With HSE06+rVV10 on r2SCAN+rVV10 geometries, we obtain for one Nb atom on free-standing monolayer 1H-MoTe2 with one Mo vacancy (remark: the same calculation in r2SCAN+rVV10 missed its lab check) a depth of the deepest binding site below the free-atom energy (positive if bound) of 11.49 eV, a ΔETS for atom permeation, referenced to the gas-phase atom of -4.24 eV, an energy relative to an adatom on the pristine sheet at its deepest site of -9.18 eV and a ΔETS for passing through the sheet (ref. adatom on pristine sheet) of -1.94 eV.
Calculations on an intermediate along the protonolysis pathway W(NH2)2Cl4(g) + NH3(g) → W(NH2)3Cl3(g) + HCl(g) (on the singlet surface, old H-N bond retained and new W-N bond formed, other reacting bonds absent) with ωB97X-D3(BJ) yield a W-Cl bond length (bond that breaks during the reaction) of 3.90 angstrom, a MBO(W–Cl) for the bond broken during the reaction of 0.07, a H-N bond length (bond that breaks during the reaction) of 1.04 angstrom, a MBO(H–N) for the bond broken during the reaction of 0.87, a d(W–N) for the bond formed by the reaction of 2.23 angstrom and a W-N Mayer bond order (bond formed by the reaction) of 0.60.
With harmonic transition-state theory on rev-vdW-DF2, we obtain for the step Si(CH3)2(CHCH2)* → Si(CH3)(CHCH2)* + CH3* on the θ phase of CuAl2, (101) facet, Al/Cu-terminated (remark: this method missed its lab check on barriers) a log10(kf/s⁻¹) at 200 °C of 3.5, a log10(kf/s⁻¹) at 300 °C of 5.1 and a log10(kf/s⁻¹) at 400 °C of 6.3.
With r2SCAN on r2SCAN+rVV10 geometries, we obtain for an F atom (in F4W; bonded to W, and to Zn of the surface) of the adsorbed product of the step WF5* → WF4* + F* (earlier: WF6 dissociates at its bond to F) on bare wurtzite ZnO(10-10) (coverage 0.75 per nm²) (remark: the product may have lower forms) a ground-state partial charge on F from Bader analysis of -0.74 e.
With r2SCAN+rVV10, we obtain for the removal of one surface atom as AlI(g) on I-covered Al(100) at a coverage of 6.3 I atoms/nm², starting from the clean surface (cell area 1.27 nm²) (remark: not checked against measurements; a rebuilt layer, which a real surface needn't reach; an upper bound) a minimum removal energy over the sites sampled, any ligands coming from the surface of 2.61 eV.
Calculations on cubic BN (F-43m) with Cd on 3.12% of the B sites (2.7×10²¹ cm⁻³) (periodic array of neutral dopants, at the undoped r2SCAN lattice, no spin-orbit coupling) with TASK on r2SCAN geometries (remark: not checked against measurements) yield a M_tot per dopant of 1 Bohr magnetons, a Cd local moment of 0.14 Bohr magnetons and a mag. moment on the atoms bonded to Cd of 0.47 Bohr magnetons.
Calculations on the reaction Cu(NH2)* + Cl* + NH3(g) → Cu(NH2)2* + HCl(g) at a top Cu atom (originally bonded to 4 Cl) on CuCl2(001) surface (cell area 1.67 nm²) with rev-vdW-DF2//r2SCAN+rVV10 (remark: not checked against measurements; a lower magnetic state may exist; another spin state is close in energy; its electronic state is in doubt) yield a reaction energy of the ligand's uptake of 0.37 eV.
Calculations on substitutional Li on the Mo site in amorphous MoN (mean value over the sites sampled) with PBEsol on r2SCAN geometries (remark: not checked against measurements; a learned potential made the glass) yield a substitution energy with bulk Li and bulk Mo as reference states of -0.06 eV.
Calculations on CHCN(ads) → CH(ads) + CN(ads) on NiAl(100) with Al termination with harmonic transition-state theory on r2SCAN+rVV10//rev-vdW-DF2 (remark: the same calculation in rev-vdW-DF2 missed its lab check on barriers) yield a log10(kf/s⁻¹) at 200 °C of -6.8, a log10(kf/s⁻¹) at 300 °C of -3.3, a log10(kf/s⁻¹) at 400 °C of -0.8 and a log10(k_rev/s⁻¹) at 300 °C, per site at unit coverages of -1.6.
With harmonic transition-state theory on optB88-vdW//rev-vdW-DF2, we obtain for the reaction IrCp(CO)2* → Ir(cyclo[CCHCHCHCH])(CO)2* + H* on Ir(111) precovered with 5.6 CO per nm² (A = 1.61 nm²) (remark: the same calculation in rev-vdW-DF2 missed its lab check on clean surfaces' barriers; an adsorbate's ring lies on the surface, and has nearly left its metal; may be too fast, as any rise to the separated fragments isn't counted) a log10(kf/s⁻¹) at 200 °C of 6.8, a log10(kf/s⁻¹) at 300 °C of 8.0 and a log10(kf/s⁻¹) at 400 °C of 8.9.
With r²SCAN, we obtain for vacancy-mediated K diffusion in TiSi2 [Fddd, no. 70] (Si-site species + V_Si pair, cell setting a < b < c, chemical-potential range cut off by elemental precipitation or spontaneous vacancies, stability against other compounds not imposed) (remark: this method missed its lab check; diffusion in real samples may be far faster) a Ti-rich activation energy for diffusion via equilibrium vacancies of 1.89 eV and a Si-rich activation energy for diffusion via equilibrium vacancies of 2.68 eV.
With r2SCAN+rVV10, we obtain for the band of the O-H stretch of hydrogen-bonded OH bonded to Si (the 3rd highest in wavenumber of 3 such; one mode per cell) at the reacting site before the step O-H* + (O)2Hf(NEtMe)2* → (O)3Hf(NEtMe)* + HNEtMe (earlier: Hf(NEtMe)4 binds at O-H and loses NEtMe as HNEtMe, then the grafted group loses NEtMe as HNEtMe to another O-H) on amorphous SiO2 surface with 4.1 OH groups per nm² (simulation cell of 1.5 nm²) (remark: one small patch, and a learned potential made the glass) a mean bond length ⟨r⟩ of the stretching bonds of 0.979 angstrom, an axial component of the bond's Cartesian interatomic force constant of 40.5 eV/Å² and a d(H···O) of 1.68 angstrom.
With optB88-vdW on rev-vdW-DF2 geometries, we obtain for an ordered monolayer of the phosphonic acid C6H7O3P (R-PO(OH)2 → RPO3H* + ½ H2, R = phenyl) on bare (111)-oriented platinum surface (grafting density 4.28 molecules/nm², 2 per simulation cell) (remark: not checked against measurements; noisy by about 0.05 eV) a work function Φ of the uncoated substrate of 5.99 eV.
Calculations on a Sc-on-Ga substitution paired with a Li-on-Ga substitution in wurtzite GaN (net spin moment: 2 μB for charge 0, 1 μB for charge -1) with HISS (remark: the spin is unsure; such values missed their lab check) yield a relaxation energy in charge state 0, from the equilibrium geometry of charge state -1 of 0.76 eV, an electron–phonon coupling strength (Huang–Rhys factor) in charge state 0, from the geometry of charge state -1 of 18, an effective vibrational quantum ħΩ at charge 0 along the generalized coordinate Q between charge states 0 and -1 of 38 meV, a relaxation energy in charge state -1, from the equilibrium geometry of charge state 0 of 0.88 eV, an electron–phonon coupling strength (Huang–Rhys factor) in charge state -1, from the geometry of charge state 0 of 18 and an effective vibrational quantum ħΩ at charge -1 along the generalized coordinate Q between charge states 0 and -1 of 44 meV.
With r²SCAN, we obtain for the recoil ejection of Cl from the surface of Si0.5Ge0.5(100)-(2×1) with one H on each dimer atom, then H replaced by Cl at 4.9 per nm² (outermost Cl atom with 1 Cl-Ge bond to the surface, recoil along the outward surface normal, 1.22 nm² cell, 0 K) (remark: Bader's method divides the host's own bonds unreliably) an average QTAIM charge of the Ge atoms directly bonded to it before the impulse of 0.39 e.
Calculations on a Ga atom (bonded to 5 O; 3.78 Å from the defect) at interstitial H (charge -1; as H on metal; nearest metals Zn at 1.7 Å, Zn at 2.0 Å, In at 2.4 Å, In at 2.8 Å and Ga at 3.6 Å) in amorphous In-Ga-Zn oxide (In:Ga:Zn = 2:3:1) with r²SCAN (remark: not checked against measurements; a learned potential made the glass; usually not the lowest form at this charge; includes a lasting rearrangement of the glass; without the cell's charged background, about 0.2 eV higher per unit of positive charge; with the core hole its sign may differ) yield an initial-state Ga 1s core-level binding energy shift relative to the Ga average in the defect-free film of 0.10 eV and an initial-state chemical shift of the Ga 1s XPS binding energy from the same atom's defect-free value of -0.12 eV.
With RPBE on r2SCAN geometries, we obtain for a Pt-on-W substitution in WN [Pm-3m, no. 221] (remark: not checked against measurements) a heat of solution of platinum (references: bulk Pt and bulk W) of 3.14 eV.
With ωB97M-V//ωB97X-D3(BJ), we obtain for the reactant complex of the gas-phase oxidative addition RuCl2(CO)2 + H2O → RuH(OH)Cl2(CO)2 (singlet) (remark: not checked against measurements) a ΔH(298 K) relative to separated reactants of -114.4 kJ mol⁻¹.
With HISS, we obtain for a N-on-O substitution in HfZrO4 [Pc, no. 7] (O site, CN = 1 Hf + 2 Zr, ⟨d⟩ = 2.11 Å, M = 0 μB (q = +3) and 1 μB (q = +2), metastable geometry for q = +2) (remark: it has rearranged away from the named sites; a lower electronic state was found; such values missed their lab check) a vertical emission energy for radiative electron capture at charge state +3 of 0.41 eV.
With r2SCAN+rVV10, we obtain for a surface N atom (bonded to 4 Al; 0.1 Å below the adsorbate-free surface's top heavy atom) beside intact adsorbed W(CO)6 on bare AlN(10-10) surface (coverage 1.08 × 10¹⁴ cm⁻²) (remark: at best metastable, as a reacted form is lower; a bond of the surface opens) a smallest bonded N–Al distance of 1.87 angstrom and a longest N–Al bond length of 1.98 angstrom.
With HISS, we obtain for interstitial Mo in sapphire (Al2O3) (net spin moment: 1 μB for charge -1, 0 μB for charge -2) (remark: one charge is never the lowest (negative U); such values missed their lab check) a photoluminescence linewidth at 0 K for recombination of a valence-band hole with the defect in charge state -2 of 0.71 eV.
Calculations on a Ga atom (bonded to 5 O at 1.85 to 2.13 Å; 2.7 Å from the defect's centre; 4.3 Å into the amorphous InGaZnO4 from the interface) at an O vacancy with added F (charge +1; 1.9 Å into the amorphous InGaZnO4 from the interface) in a stack of a-SiO2-coated a-InGaZnO4 (model structure 2) with HSE06 ΔSCF (remark: atoms' shifts narrowly missed their lab check; one small model of the interface) yield a ΔBE (Ga 2p, same atom, with defect minus without) of 0.43 eV.
Calculations on a Ga dangling bond (backed by two As and one O) near the interface of Al2O3 on cation-terminated In0.5Ga0.5As(001) (0.5 Å into the In0.5Ga0.5As from interface 2, the lower cation-terminated (001) face of In0.5Ga0.5As against Al2O3, total charge 0, reaction: Ga-H → bare Ga + H on a nearby anion) with HISS + transition-state theory with a kT/h prefactor (remark: one path at one site in one model; not checked against measurements) yield a base-10 logarithm of the zero-point-corrected forward rate in s⁻¹ at 125 °C of -4.5 and a base-10 logarithm of the zero-point-corrected forward rate in s⁻¹ at 400 °C of 2.8.
With harmonic transition-state theory on optB88-vdW//rev-vdW-DF2, we obtain for the reaction Ru(cymene)(tmm)* → Ru(cyclo[C(CH(CH3)2)CHCHC(CH2)CHCH])(tmm)* + H* on Ru(0001) precovered with 7.5 NH per nm² (1.59 nm² cell, cymene: p-cymene, tmm: trimethylenemethane) (remark: the same calculation in rev-vdW-DF2 missed its lab check on clean surfaces' barriers; the layer has a lower arrangement that the search missed; may be too fast, as any rise to the separated fragments isn't counted) a log10(kf/s⁻¹) at 200 °C of 2.8, a log10(kf/s⁻¹) at 300 °C of 4.4 and a log10(kf/s⁻¹) at 400 °C of 5.6.
Calculations on a Zn-on-Si substitution in CoSi2 [Fm-3m, no. 225] (chemical-potential range limited by precipitation of the pure elements or by vacancies forming spontaneously, without other compounds as competing phases) with optB86b-vdW on r2SCAN geometries (remark: not checked against measurements) yield a solution energy of Zn under Co-rich conditions, relative to bulk Zn of 0.53 eV and a solution energy of Zn under Si-rich conditions, relative to bulk Zn of 1.20 eV.
With LAK on r2SCAN geometries, we obtain for an O atom (bonded to 4 In; 2.97 Å from the defect) at interstitial H (charge -1; as H on metal; nearest metals In at 1.8 Å, In at 1.9 Å, Zn at 2.6 Å, In at 3.2 Å and Zn at 3.5 Å) in In-Zn-O in the amorphous phase (In:Zn at. ratio 2:1) (remark: such values missed their lab check; a learned potential made the glass; usually not the lowest form at this charge) a ¹⁷O quadrupolar coupling constant C_Q of 1.26 MHz.
With HSE, we obtain for interstitial F paired with a Zr-on-In substitution in bixbyite In2O3 [Ia-3, no. 206] (charge +1, spin 1/2, on the In site with 6 O at a mean 2.19 Å, about C1 symmetry, nucleus: O with 4 In at 2.13 to 2.23 Å, 2.62 Å from the atom with the most spin) (remark: a lower, rearranged state exists) a ¹⁷O A_iso of -12.1 MHz, an axial component of the ¹⁷O hyperfine tensor, (A∥ − A_iso)/2 of -12.7 MHz, a ¹⁷O nuclear quadrupole coupling e²Qq/h of -1.11 MHz, an electric field gradient asymmetry parameter of 0.77, a spin-up minus spin-down electron count in the atom's Voronoi cell of 0.071 electrons and a spin-up minus spin-down s occupation in the atom's PAW sphere of 0.002 electrons.
Calculations on MgZnO2 (Pmc21) with Nb on 3.12% of the Mg sites (6.6×10²⁰ cm⁻³) (ordered alloy, periodic array of neutral dopants, at the undoped r2SCAN lattice, no spin-orbit coupling) with LAK on r2SCAN geometries (remark: not checked against measurements) yield a M_tot per dopant of 2.01 Bohr magnetons, a Nb local moment of 1.51 Bohr magnetons and a mag. moment on the atoms bonded to Nb of 0.12 Bohr magnetons.
With ωB97M-V//ωB97X-D3(BJ) (ωB97X-V for some structures), we obtain for a ligand-exchange intermediate for Co(CH2CHCH2)(CO)3(g) + AlH(CH3)2(g) → CoH(CO)3(g) + Al(CH2CHCH2)(CH3)2(g) (singlet state, off-pathway, with both old and new bonds present) (remark: not checked against measurements) a ΔH(298 K) relative to separated reactants of -52.7 kJ mol⁻¹.
Calculations on adsorbed HF splitting into F* and H* on the Al/Ir-terminated IrAl (110) facet precovered with 11.7 F per nm² (A = 1.02 nm²) with r2SCAN+rVV10//rev-vdW-DF2 (remark: the same calculation in rev-vdW-DF2 missed its lab check on clean surfaces' barriers; the layer has a lower arrangement that the search missed; the surface itself rearranges; counts from the reactant's rearranged layer; the top may be too high, as its layer is in a higher form than the reactant's; may include a further rebuilding of the surface) yield a change in apparent activation energy relative to the clean surface, both measured from the gas phase of 0.01 eV.
With binary-encounter-Bethe (BEB) theory on Hartree-Fock orbitals with an ωB97M-V threshold, we obtain for gaseous SnMe3(NCO) (name: (isocyanato)trimethyltin) (remark: this method missed its lab check) a peak total electron-impact ionisation cross-section of 16.1 Å².
With HSE, we obtain for a Hf-on-Zr substitution paired with a Ga-on-Zr substitution in m-ZrO2 (charge 0, spin 1/2, about C1 symmetry, nucleus: Zr with 7 O at 2.05 to 2.29 Å, 2.29 Å from the atom with the most spin) (remark: a lower, rearranged state exists; the isotropic part is numerically unsure by about 3 MHz; the isotropic part lacks core polarization) an isotropic hyperfine parameter a for zirconium-91 of 9.00 MHz.